Simulation summary

* GaAlNAs(110) slab (P222₁), d_slab = 7.1 Å: HSE06 hybrid DFT (remark: doubtful: it includes the strain energy of another functional's geometry) γ_surf 0.28 J m⁻²
* Hf₄SbAsP₂(112̄0) slab (P6̄m2), d_slab = 5.6 Å: HSE06 hybrid DFT (remark: doubtful: it includes the strain energy of another functional's geometry) γ_surf 1.67 J m⁻²
* heazlewoodite-type trinickel diselenide(101̄0) slab, d_slab = 8.6 Å: MACE-MPA-0 (machine-learned potential) γ_surf 0.85 J m⁻²
* Ca₂AgCu₂(010) slab (C2/c), d_slab = 5.6 Å: r2SCAN meta-GGA γ_surf 0.83 J m⁻²
* NaO (sodium peroxide) (Immm), (010) surface, d_slab = 9.7 Å: CHGNet 0.3.0 (machine-learned potential) γ_surf 0.32 J m⁻²
* In4P3Sb (R3m), (11-20) surface, 4.3 Å film: r2SCAN meta-GGA γ_surf 0.46 J m⁻²
* Hf₄TaN₄(101) slab (I4/m), d_slab = 11.4 Å: r2SCAN meta-GGA γ_surf 2.60 J m⁻²
* Y₄PdZn₂Al(101̄0) slab (R3̄m), d_slab = 5.7 Å: PET-OMat-S (machine-learned potential) γ_surf 1.06 J m⁻²
* USeTe (Pnma), (110) surface, 5.5 Å film: DFT-LDA (remark: doubtful: it includes the strain energy of another functional's geometry) γ_surf 0.76 J m⁻²
* In₂HfCl₂Br₄(001) slab (C2/m), d_slab = 11.9 Å: r2SCAN meta-GGA γ_surf 0.05 J m⁻²
* AgAlTe₂ (silver aluminium telluride) (Pmn2₁), (110) surface, d_slab = 7.9 Å: SevenNet-0 (machine-learned potential) γ_surf 0.14 J m⁻²
* Co₃Cu(112̄0) slab (R3̄m), d_slab = 6.1 Å: MEAM (force field) γ_surf 1.95 J m⁻²
* zircon-type scandium vanadate(110) slab, d_slab = 4.8 Å: HSE06 hybrid DFT γ_surf 0.72 J m⁻²
* BaZnOS (Pca21), (100) surface, 15.6 Å film: HSE06 hybrid DFT γ_surf 0.34 J m⁻²
* PbS (lead(II) sulfide) (P6₃/mmc), (112̄0) surface, d_slab = 4.1 Å: DFT-LDA γ_surf 0.44 J m⁻²
* Y₂GaTe(001) slab (Cmcm), d_slab = 6.2 Å: r2SCAN+SOC (remark: doubtful: it includes the strain energy of another functional's geometry) γ_surf 1.11 J m⁻²
* LaRu (P63/mmc), (11-20) surface, 4.9 Å film: SOGGA (remark: doubtful: it includes the strain energy of another functional's geometry) γ_surf 1.10 J m⁻²
* CaZnSbH(112̄0) slab (R3̄m), d_slab = 8.6 Å: optB88-vdW (remark: doubtful: it includes the strain energy of another functional's geometry) γ_surf 0.64 J m⁻²
* InSbSe₂(101̄0) slab (R3̄m), d_slab = 4.8 Å: GGA-PBEsol γ_surf 0.30 J m⁻²
* AcOH (R-3m), (10-10) surface, 6.0 Å film: r2SCAN meta-GGA (remark: doubtful: it includes the strain energy of another functional's geometry) γ_surf 1.14 J m⁻²
* MgAl₂GeN₄(100) slab (I4̄2m), d_slab = 11.3 Å: r2SCAN+SOC (remark: doubtful: it includes the strain energy of another functional's geometry) γ_surf 3.83 J m⁻²
* AgH₃NBr(010) slab (P2₁/m), d_slab = 8.9 Å: HSE06 hybrid DFT γ_surf 0.07 J m⁻²
* TaRu5 (P-62m), (10-10) surface, 12.3 Å film: r2SCAN meta-GGA γ_surf 3.11 J m⁻²
* CaPdAlSi2 (I-4m2), (100) surface, 6.1 Å film: r2SCAN meta-GGA γ_surf 1.23 J m⁻²